the gas-phase dissociation GeMe2(OMe) → GeMe2 + OCH3 was studied in r²SCAN-D4//ωB97X-D3(BJ) (remark: not checked against measurements; a structure keeps a stray imaginary mode), where its dissociation energy at 0 K equals 2.69 eV.
the reaction Rh(EtCp)(CO)* → Rh(CO)* + (EtCp)* on Rh(111) was studied in harmonic transition-state theory on optB88-vdW//rev-vdW-DF2 (remark: the same calculation in rev-vdW-DF2 missed its lab check on barriers; DFT didn't follow the whole path), where its log10(k_1/s⁻¹), forward step, T = 200 °C equals 6.5, its log10(k_1/s⁻¹), forward step, T = 300 °C equals 7.6, its log10(k_1/s⁻¹), forward step, T = 400 °C equals 8.4 and its log10 of the reverse reaction rate per site in s⁻¹ at unit coverages and 300 °C equals 8.1.
solid Ni(C12H28NP2SeTe)2 (C12H28NP2SeTe has SMILES CC(C)P(=[Se])(N=P([Te-])(C(C)C)C(C)C)C(C)C) (molecular crystal, space group P-1, 1 formula unit per primitive cell) was studied in PBE0-D4//rev-vdW-DF2 (remark: the same calculation in rev-vdW-DF2 missed its lab check on differences between like compounds), where its magnitude of the static lattice energy (vibrations neglected) equals 193.5 kJ mol⁻¹, its Δ_subH at 298 K equals 191.7 kJ mol⁻¹ and its DFT-D4 dispersion term in the electronic sublimation energy equals 220.7 kJ mol⁻¹.
Within RPBE on r²SCAN+rVV10 geometries, a wurtzite-phase ZnO (0001) layer between two grounded O-terminated RuO₂ (101) contacts (8 cation planes thick, rutile RuO2 strained to fit the film, abrupt single-domain model) (remark: the same calculation in r2SCAN+rVV10 missed its lab check; carriers spilled into the film in r2SCAN+rVV10, so barriers and fields reflect a pinned band edge, not the interface; includes any change in the interface's bonding) is found to have a ΔΦ_B for electrons (P away from electrode − P toward electrode) of 1.13 eV.
Nb₅Se₄ (I4/m) (r2SCAN structure) was studied in LAK, where its mean Fermi velocity v_F equals 4.22 ×10⁵ m/s.
zinc- and titanium-codoped wurtzite AlN, with 16.7% and 16.7% of cation sites occupied, respectively ((0001) film at -1% biaxial strain, one quasi-random Al32Zn8Ti8N48 cell) was studied in DFT-PBEsol (remark: not checked against measurements), where its open-circuit longitudinal sound velocity along the c axis equals 9.05 km s⁻¹.
The etch step *PtBr + *Br → PtBr2(g) (the Pt is an adatom, and takes Br from the terrace) on Pt(111) with its terrace covered by 3.7 Br per nm² (1.07 nm² cell) was studied in rev-vdW-DF2//r²SCAN+rVV10 (remark: not checked against measurements; its electronic state is in doubt), where its ΔE_rxn with the product adsorbed in its lowest-energy form found equals -0.52 eV.
CCHCHCCCH₂CH₂CO/Ir(211) was studied in rev-vdW-DF2, where its d(C_ads–Ir_surf), shortest equals 1.97 Å, its d(O_ads–Ir_surf), shortest equals 2.10 Å, its maximum C–C bond distance in the adsorbate equals 1.53 Å and its carbon–oxygen bond length in the adsorbate equals 1.27 Å.
Within rev-vdW-DF2, the decomposition SiH₂F₂* → SiHF₂* + H* over Si-terminated IrSi(011), indexed with b < a < c (remark: this method missed its lab check; the path may rise further; only an estimate, as no saddle converged; further bonds break past the saddle) is found to have a transition-state energy relative to the adsorbed reactant of 0.07 eV and a transition-state energy referenced to the vapor-phase reactant of -0.20 eV.
zinc- and tin-codoped wurtzite AlN, with 8.33% and 8.33% of cation sites occupied, respectively (stress-free, one quasi-random Al40Zn4Sn4N48 cell) was studied in r²SCAN+rVV10, where its effective coordination number (ECN) of Al equals 4.0, its mean bond length at Al sites equals 1.893 Å, its effective coordination number (ECN) of Zn equals 4.0, its mean bond length at Zn sites equals 2.030 Å, its effective coordination number (ECN) of Sn equals 4.0 and its mean bond length at Sn sites equals 2.042 Å.
the gas-phase reaction Ru(dmamp)2 → Ru(dmamp) + dmamp (dmamp: 1-dimethylamino-2-methyl-2-propoxo) was studied in ωB97M(2)//PBE0-D3(BJ) (remark: not checked against measurements; a ground state's spin is unsure), where its ΔH_diss(298 K) of the bond equals 525.7 kJ mol⁻¹.
Within ωB97M-V//ωB97X-D3(BJ), the unimolecular decomposition of the free AlI cation to I + Al⁺ (remark: not checked against measurements) is found to have a ΔE of dissociation at 0 K of 0.58 eV.
Within DFT (r2SCAN), an H atom (neighbours In at 1.78 Å (which has 4 O), In at 2.28 Å (5 O); nearest O at 2.47 and 2.51 Å) at interstitial H (charge -1; as H on metal; nearest metals In at 1.8 Å, In at 2.3 Å, Zn at 2.4 Å, Zn at 3.0 Å and Zn at 3.1 Å) in a-In–Ga–Zn–O with cation ratio In:Ga:Zn = 2:1:1 (remark: such values missed their lab check, which had only other elements; a learned potential made the glass; usually not the lowest form at this charge) is found to have a C_Q (e²qQ/h) of ²H of 0.064 MHz and a quadrupole asymmetry parameter η of 0.05.
Within DD-RSH-CAM, the Zn interstitial in monoclinic zirconia (P2₁/c) (remark: a further charge may be stable; a lower state may be missing; this method missed its lab check) is found to have a q_max (stable charge states) of 2 e and a minimum stable charge state of 0.00 e.
Within detailed balance with unit sticking on r²SCAN+rVV10//rev-vdW-DF2, Al(N(CH3)2)F2 adsorbed on Al-terminated Al3Ti(110) (remark: the same calculation in rev-vdW-DF2 missed its lab check on binding energies) is found to have a log10 of the desorption rate constant in s⁻¹ at 200 °C of -10.3, a log10 of the desorption rate constant in s⁻¹ at 300 °C of -5.4 and a log10 of the desorption rate constant in s⁻¹ at 400 °C of -1.9.
Within DFT (r2SCAN), molecular O₂ at an interstitial site in a-InGaZnO₄ generated with a cooling rate of 270 K/ps (at a site beside a void where it rests at charge 0 as a triplet O2 molecule, with O bonded to no metal, and O bonded to no metal, Fermi level at the conduction band minimum, against O2 gas) (remark: a learned potential made the glass; not checked against measurements, and a related check on crystals missed; without dispersion; one site in one model) is found to have an E_form, charge state 0 of 0.48 eV.
Within transition-state theory on HSE06-D3(BJ)//r²SCAN+rVV10, tricarbonyl(trimethylenemethane)ruthenium adsorbed on a full inhibitor layer of butanethiol (bound by BuSH + OH* → C4H9S* + H2O; 3.3 per nm²) on amorphous HfO₂ with 6.7 OH/nm² (1.19 nm² cell, gas at 10 Pa) (remark: not checked against measurements; one patch of a glass that a learned potential made; with estimated vibrations) is found to have a log₁₀ of the equilibrium fractional surface coverage of the undissociated molecule at 250 °C, reactions excluded of -7.7.
Within hybrid DFT (HSE06), Si substituting for Ga in cubic gallium antimonide (with the pure elements as reservoirs) (remark: an unsure finite-size correction; not checked against measurements) is found to have a formation energy with the Fermi level at midgap of 1.19 eV, a defect charge state q (E_F at midgap) of 1 e and an E_f(q = +1, E_F = E_VBM) of 0.75 eV.
Within CCSD(T)//ωB97X-D3(BJ), gas-phase formation of the bare Cr⁺ ion via e⁻ + Cr(OH) → Cr⁺ + OH + 2e⁻ (remark: not checked against measurements) is found to have a minimum energy thermochemically required for the reaction at 0 K of 10.54 eV.
Within DFT (r2SCAN), Ta₅Ge₃B (P6₃/mcm) (r2SCAN structure) is found to have a Sharvin conductance per unit area through the (0001) plane of 0.559 ×10¹⁵ S/m², a Sharvin conductance per unit area through the (10-10) plane of 0.415 ×10¹⁵ S/m², a Sharvin conductance per unit area through the (11-20) plane of 0.420 ×10¹⁵ S/m² and a Sharvin conductance per unit area through the (10-11) plane of 0.499 ×10¹⁵ S/m².
Within ωB97M-V//ωB97X-D3(BJ), the gas-phase dissociative electron attachment e⁻ + Hdmae → (CH3)2NCHCH2OH⁻ + H (parent molecule: 2-dimethylaminoethanol) (remark: not checked against measurements) is found to have a minimum energy thermochemically required for the reaction at 0 K of 3.60 eV.
Within CCSD(T)//PBE0-D3(BJ), the gas-phase reaction AlH2Br → AlH + HBr (remark: not checked against measurements) is found to have a single-step enthalpy barrier at 298 K of 281.7 kJ mol⁻¹.
the gas-phase reaction InMe2(OiPr) + NH3 → InMe(NH2)(OiPr) + CH4 was studied in ωB97M(2)//PBE0-D3(BJ) (remark: not checked against measurements), where its reaction enthalpy change, ΔH_rxn (298 K) equals -32.7 kJ mol⁻¹.
Within ωB97M-V/SMD//B3LYP-D4, the wet-etch step in which aqueous F⁻ together with NH₄⁺ breaks the Si-O bond of SiF₃-OSi(OH)₃ (cluster model for SiO₂) (3 further explicit waters, etchant at 1 mol/L, its parts already together, associative path) (remark: this method missed its lab check) is found to have a gas-phase electronic term ΔE‡_gas of the Gibbs energy of activation at 25 °C of 88.3 kJ mol⁻¹, a continuum solvation correction ΔΔG_solv to the free-energy barrier at 25 °C of -55.7 kJ mol⁻¹, a zero-point vibrational energy (ZPVE) contribution to the Gibbs energy of activation at 25 °C of -0.5 kJ mol⁻¹, a thermal correction to ΔH‡ at 25 °C (ZPE not included) of -5.7 kJ mol⁻¹ and a ΔG‡ − ΔH‡ at 25 °C (entropic term, −TΔS‡) of 12.9 kJ mol⁻¹.